Compound; Space group; System; Theory; Strain energy [meV/atom]; Mean in-plane stress (negative in compression) [GPa]
GeSi3; P-6m2; +1.5% biaxial strain in the (11-20) plane; Tersoff (force field); 5.318; 2.695